r2SCAN gives an In atom (with a share of the trapped electrons; neighbours O at 2.14, 2.32, 2.46 and 2.47 Å; nearest metal Zn at 3.04 Å; 2.65 Å from the defect) at interstitial H (charge -1; as a hydroxyl; nearest metals Zn at 2.3 Å, Zn at 2.5 Å, Zn at 2.6 Å, In at 2.7 Å and Ga at 3.3 Å) in am-InGaZnO4 (remark: such values missed their lab check, which had only other elements; a learned potential made the glass; it may ionize in a larger cell; metals trap two of the electrons, and in HSE06 such forms are almost never as stable as charge +1) a quadrupole coupling C_Q of ¹¹⁵In of -413 MHz and a field-gradient asymmetry η of 0.58. HSE06 on r²SCAN geometries gives an In atom (bonded to 6 O; 2.60 Å from the defect) at interstitial H (charge -1; as a hydroxyl; nearest metals In at 2.5 Å, Zn at 2.5 Å, In at 2.6 Å, In at 2.6 Å and Zn at 2.7 Å) in In-Ga-Zn oxide (amorphous, 2:1:1 metal atomic ratio) (remark: such values missed their lab check, which had only other elements; a learned potential made the glass; metals trap two of the electrons, and in HSE06 such forms are almost never as stable as charge +1) a quadrupole coupling C_Q of ¹¹⁵In of -125 MHz. r2SCAN gives an In atom (bonded to 6 O; to 5 O without the defect; 3.56 Å from the defect) at an O vacancy holding two H (charge 0; as two H on metals; the missing O was bonded to 1 In and 3 Zn; nearest metals Zn at 2.0 Å, Zn at 2.1 Å, In at 2.4 Å, Zn at 2.6 Å and Zn at 2.6 Å) in non-crystalline In-Zn oxide of metal composition In:Zn = 1:5 (remark: such values missed their lab check, which had only other elements; a learned potential made the glass) a quadrupole coupling C_Q of ¹¹⁵In of 224 MHz and a field-gradient asymmetry η of 0.64. HSE06 on r²SCAN geometries predicts that an In atom (bonded to 5 O; to 6 O without the defect; 2.44 Å from the defect) at an O vacancy (charge 0; the missing O was bonded to 4 In; nearest metals In at 2.2 Å, In at 2.2 Å, In at 2.4 Å, In at 2.4 Å and In at 3.1 Å) in In-Ga-Zn oxide (amorphous, 4:2:3 metal atomic ratio) (remark: such values missed their lab check, which had only other elements; a learned potential made the glass) has a quadrupole coupling C_Q of ¹¹⁵In of 393 MHz. LAK on r²SCAN geometries predicts that an In atom (bonded to 5 O and 1 H; to 6 O without the defect; 2.01 Å from the defect) at interstitial H (charge -1; as H on metal; nearest metals In at 1.8 Å, In at 2.0 Å, In at 2.9 Å, In at 3.0 Å and Ga at 3.0 Å) in In-Ga-Zn oxide (amorphous, 4:1:1 metal atomic ratio) (remark: such values missed their lab check, which had only other elements; a learned potential made the glass; usually not the lowest form at this charge; the sign means little, as η is near 1) has a quadrupole coupling C_Q of ¹¹⁵In of -157 MHz. LAK on r²SCAN geometries predicts that an In atom (bonded to 5 O; 3.07 Å from the defect) at interstitial H (charge +1; as a hydroxyl; nearest metals Ga at 2.4 Å, Ga at 2.4 Å, Zn at 2.4 Å, Ga at 2.7 Å and Zn at 2.9 Å) in In-Ga-Zn oxide (amorphous, 1:2:1 metal atomic ratio) (remark: such values missed their lab check, which had only other elements; a learned potential made the glass) has a quadrupole coupling C_Q of ¹¹⁵In of -245 MHz. r²SCAN with semicore states predicts that an In atom (bonded to 6 O at 2.14 to 2.24 Å) in non-crystalline In-Ga oxide of metal composition In:Ga = 3:1 (quenched, defect-free, sample ID 4) (remark: such values missed their lab check, which had only other elements; a learned potential made the glass) has a quadrupole coupling C_Q of ¹¹⁵In of -113 MHz. r²SCAN with semicore states gives an In atom (bonded to 6 O at 2.08 to 2.21 Å) in amorphous In-Ga-Zn oxide (In:Ga:Zn = 2:2:1) (defect-free, quenched sample 1) (remark: such values missed their lab check, which had only other elements; a learned potential made the glass) a quadrupole coupling C_Q of ¹¹⁵In of 76 MHz.